First-principles data

rev-vdW-DF2 gives the band of the rock of GeH3 bonded to Si (2 modes per cell) at the reacting site after the step GeH4(g) → GeH3* + H* (at an adatom and the nearest rest atom (bare Si and bare Si)) on clean Si(111)-2×2 with adatoms (1.5 nm² cell) (remark: not checked against measurements; the product may have lower forms) an I$_{IR}$ per cell (E ⊥ surface) of 0.0 km/mol.
rev-vdW-DF2 predicts that the band of the antisymmetric Si-N stretch of NH bonded to two Si (one mode per cell) at the reacting site after the step N-H* + SiMe3(NMe2) → N-SiMe3* + HNMe2 on α-cristobalite SiO2(101) with 4.9 NH2 per nm² (1.6 nm² cell) (remark: not checked against measurements; one of several forms of this termination; the product may have lower forms) has an I$_{IR}$ per cell (E ⊥ surface) of 130 km/mol.
PBEsol predicts that the band of the bend of NH bonded to two Si (the higher in wavenumber of 2 such; 3 modes per cell) at the reacting site after the step N-H* + SiH2I2 → N-SiH2I* + HI on β-Si3N4(0001) with 6.0 NH2 and 6.0 NH per nm² (1.5 nm² cell) (remark: not checked against measurements; the product may have lower forms; rough, from few k-points) has an absolute IR intensity A per cell (E ∥ surface, both directions summed) of 540 km/mol.
PBEsol predicts that the band of the Al-O stretch of OH bonded to two Al (mixed with the motion of the slab's own bonds; one mode per cell) at the reacting site after the step O-H* + SiCl4 → O-SiCl3* + HCl on hydroxylated α-Al2O3(0001), with 15.3 bridging OH per nm² (1.4 nm² cell) (remark: not checked against measurements; the product may have lower forms; less sure, as it couples to atoms that were held) has an I$_{IR}$ per cell (E ⊥ surface) of 22 km/mol.
r2SCAN+rVV10 predicts that the band of the symmetric N-C stretch of CH3 bonded to N (mixed with the rock of CH3 bonded to N; one mode per cell) at the reacting site after the step SiMe3(NMe2) → SiMe3* + NMe2* on HfO$_{2}$($\bar{1}$11) (monoclinic, clean surface) (1.3 nm² cell) (remark: not checked against measurements; the product may have lower forms) has an I$_{IR}$ per cell (E ⊥ surface) of 0.9 km/mol.
PBEsol predicts that the band of the N-C stretch of CH3 bonded to N (mixed with the N-C stretch of CH2 bonded to C and N; skeletal bend at Hf bonded to five N; the highest in wavenumber of 3 such; one mode per cell) at the reacting site after the step N-H* + Hf(NEtMe)4 → N-Hf(NEtMe)3* + HNEtMe on AlN(10$\bar{1}$0) passivated with one NH$_{2}$ group on every outermost Al and one H atom on every outermost N (0.9 nm² cell) (remark: not checked against measurements; the product may have lower forms; rough, from few k-points) has an absolute IR intensity A per cell (E ∥ surface, both directions summed) of 74 km/mol.
r2SCAN+rVV10 gives the band of the bend of OH bonded to Ga (the highest in wavenumber of 4 such; 2 modes per cell) on hydroxylated (010) surface of β-Ga$_{2}$O$_{3}$ with terminal and bridging OH densities of 5.8 and 5.8 nm⁻² respectively (1.4 nm² cell) (remark: not checked against measurements; noisy force constants) an I$_{IR}$ per cell (E ⊥ surface) of 39 km/mol.
PBEsol gives the band of the bend of GeH bonded to two Ge (the lower in wavenumber of 2 such; one mode per cell) at the reacting site after the step GeH3* → GeH* + H2(g) (at the two atoms of one dimer (Ge-GeH3 and Ge-H)) on (2×1) Ge(001) with H termination everywhere else (2.6 nm² cell) (remark: not checked against measurements; the product may have lower forms; rough, from few k-points) an absolute IR intensity A per cell (E ∥ surface, both directions summed) of 42 km/mol.
r2SCAN+rVV10 gives the band of the symmetric N-H stretch of NH2 bonded to N and Ru (one mode per cell) at the reacting site after the step N2H4 → NHNH2* + H* (N2H4 dissociates at a bond to H) on bare Ru(0001) (1.0 nm² cell) (remark: not checked against measurements; the product may have lower forms) an I$_{IR}$ per cell (E ⊥ surface) of 0.1 km/mol.
PBEsol gives the band of the antisymmetric deformation of GeH3 bonded to Si (4 modes per cell) at the reacting site after the step Ge2H6(g) → GeH3* + GeH3* (at the two atoms of one dimer (bare Si and bare Si)) on otherwise H-terminated Si$_{0.25}$Ge$_{0.75}$(001)-(2×1) (2.5 nm² cell) (remark: not checked against measurements; the product may have lower forms; rough, from few k-points) an absolute IR intensity A per cell (E ∥ surface, both directions summed) of 240 km/mol.
PBEsol predicts that the band of the Al-As stretch of AsH bonded to Al and C (mixed with the motion of the slab's own bonds; one mode per cell) at the reacting site after the step AsH2C(CH3)3(g) → AsHC(CH3)3* + H* (at two bonded surface atoms (bare Al and bare As)) on clean AlAs(110) (1.4 nm² cell) (remark: not checked against measurements; the product may have lower forms) has an I$_{IR}$ per cell (E ⊥ surface) of 4.6 km/mol.